| Crystal | System | Method | Remark | Result |
|---|---|---|---|---|
| Si(100)-(2×1) with one NH₂ and one H on each dimer (NH₂ all on the same side of the row) and adsorbed Mo(CO)₆ | undissociated, 0.85 molecules/nm² | rev-vdW-DF2//r2SCAN+rVV10 | not checked against measurements | Ead (negative values indicate attraction to the surface) -0.41 eV |
| Ru(Me-amd)2(CO)2 adsorbed on Ru(0001) precovered with 7.5 O per nm² | 1.59 nm² cell, Me-amd: N,N'-dimethylacetamidinate | RPBE//rev-vdW-DF2 | the same calculation in rev-vdW-DF2 missed its lab check on clean surfaces | adsorption energy, with more negative values meaning stronger binding 0.90 eV; E_ads − E_ads(clean surface), positive if weaker 1.68 eV |